Calculated properties

orthorhombic BaIrP [Cmce]
functional: r²SCAN
average volume per atom: 25 Å³/atom